First-principles data

Hf2TaS5Te in P3m1, Se substituting for S (site 4 of 5), 1 in 20
functional: HSE06+D3(BJ)
density of states within about 0.4 eV of the Fermi level: 0.258 states/eV per atom

AuCu2Sn3 in R-3c, neutral Sn vacancy, 24-atom cell
functional: SG4
density of states within about 0.4 eV of the Fermi level: 0.368 states/eV per atom

Pd2Au2AgCu2 in C2/m, neutral Pd vacancy, 28-atom cell
functional: HSE06
density of states within about 0.4 eV of the Fermi level: 0.230 states/eV per atom

SnNbTi2 in #225, Ti_{Sn}^{×}, 32-atom cell
functional: r2SCAN-L
density of states within about 0.4 eV of the Fermi level: 0.968 states/eV per atom

Co6Sc2B in #225, Co_{Sc}^{×}, 36-atom cell
functional: r2SCAN+rVV10
density of states within about 0.4 eV of the Fermi level: 0.722 states/eV per atom
spin polarisation near the Fermi level: -74.22 %
net spin moment of the cell: 22.95 μB
largest spin moment on one atom: 2.102 μB

OsLaRb2O6 in #225, Zr_{La}, 1 in 4
functional: HSE06
density of states within about 0.4 eV of the Fermi level: 0.399 states/eV per atom

AlMn in #221, Bi_{Mn}, 1 in 16
functional: HSE06
density of states within about 0.4 eV of the Fermi level: 0.349 states/eV per atom
spin polarisation near the Fermi level: -48.97 %
largest spin moment on one atom: 4.102 μB

Mo4V5 in #139, Mo_{V}^{×} (next to 4 Mo and 4 V), 27-atom cell
functional: r2SCAN
density of states within about 0.4 eV of the Fermi level: 0.856 states/eV per atom